DFT results

When CsPdO6Br (P312) is calculated with MN12-L (remark: doubtful), the directionally averaged hole effective mass (harmonic mean) is 3.995 m₀.
When NaAgTe (P63/mmc) is calculated with DFT-PBEsol (remark: doubtful: the gap is so narrow that the bands may be inverted), the directionally averaged hole effective mass (harmonic mean) is 0.061 m₀.
When Cu2InAlO4 (P2/m) is calculated with mBJ (remark: doubtful), the directionally averaged hole effective mass (harmonic mean) is 1.404 m₀.
When LiBeP (P4/nmm) (-0.75% uniaxial strain along [001]) is calculated with mBJ, the directionally averaged hole effective mass (harmonic mean) is 0.407 m₀.
We ran DFT (r2SCAN) on YSc3GaN5 (R3m) and found that its directionally averaged hole effective mass (harmonic mean) is 0.641 m₀.
We ran MS0 on HfZrN2O (I4mm, No. 107) (remark: doubtful) and found that its directionally averaged hole effective mass (harmonic mean) is 0.594 m₀.
When KHCl2 (I4/mcm) is calculated with LAK (remark: doubtful), the directionally averaged hole effective mass (harmonic mean) is 1.353 m₀.
We ran mBEEF on Rb2NbSeI2Br3 (Fmm2, No. 42) (remark: doubtful) and found that its directionally averaged hole effective mass (harmonic mean) is 1.387 m₀.
When Ga6N5As (P31m, No. 157) is calculated with mBJ, the directionally averaged hole effective mass (harmonic mean) is 0.537 m₀.
When Co4As4SeS3 (R3, No. 146) is calculated with DFT-PBEsol, the directionally averaged hole effective mass (harmonic mean) is 0.468 m₀, the Voigt–Reuss–Hill shear modulus is 115.3 GPa, the Young's modulus E in the Hill approximation is 277.1 GPa, the C11 is 305.5 GPa, the C12 is 76.57 GPa and the C13 is 88.38 GPa.
We ran DFT (r2SCAN) on In6GaP4As3 (R3m, No. 160) and found that its directionally averaged hole effective mass (harmonic mean) is 0.111 m₀.
We ran DFT-PBEsol on HgGa2Se2 (R-3m, No. 166) (remark: doubtful: it relaxed to a cell whose proportions differ from the given one's by over 8%) and found that its directionally averaged hole effective mass (harmonic mean) is 0.225 m₀, its Voigt–Reuss–Hill shear modulus is 11.18 GPa, its Young's modulus E in the Hill approximation is 28.55 GPa, its C11 is 70.15 GPa and its C12 is 18.61 GPa.